Simulation summary

Au1 Cu5 Sn2 [Amm2] by HSE06 → calculated bandgap energy 0.00 eV